When As2Hg3In3PSe3 (space group Cm) ((010) biaxial strain, ε = +1.5%) is calculated with r²SCAN, the strain-induced change in total energy is 3.684 meV/atom and the mean in-plane stress (negative in compression) is 1.404 GPa.
We ran HSE06 on A15 niobium-germanium (+0.75% uniaxial deformation along [110]) (remark: doubtful) and found that its strain-induced change in total energy is -2.280 meV/atom.
When MgNOSc (space group P4/mmm) (+2.4% axial strain along [001] at fixed cross-section) is calculated with PET-MAD-S 1.6 (machine-learned potential), the strain-induced change in total energy is 5.738 meV/atom and the uniaxial stress (tension positive) is 7.015 GPa.
We ran LDA on InN4Sc2Y (space group P4/mmm) ((001) biaxial strain, ε = +2%) and found that its strain-induced change in total energy is 11.56 meV/atom and its mean in-plane stress (negative in compression) is 7.460 GPa.